Simulation summary

Co<sub>2</sub>GaIr (110) surface (No. 216), 4.1 Å film by vdW-DF => electronic density of states near the Fermi level (within about 0.2 eV) 1.296 states/eV per atom, highest spin magnetic moment among all atomic sites 1.882 Bohr magnetons
Au<sub>2</sub>CaSi<sub>2</sub> (100) surface (No. 139), 10.8 Å film by r2SCAN+SOC => electronic density of states near the Fermi level (within about 0.2 eV) 0.373 states/eV per atom
CeTiGe (P4/nmm), (001) surface, 15.5 Å film by LDA => electronic density of states near the Fermi level (within about 0.2 eV) 2.909 states/eV per atom, near-E<sub>F</sub> spin polarization 24.90 %, highest spin magnetic moment among all atomic sites 0.612 Bohr magnetons
CoNi<sub>3</sub>Sc<sub>4</sub> (110) surface (No. 123), 8.8 Å film by r2SCAN => electronic density of states near the Fermi level (within about 0.2 eV) 0.600 states/eV per atom, near-E<sub>F</sub> spin polarization 3.29 %, highest spin magnetic moment among all atomic sites 1.425 Bohr magnetons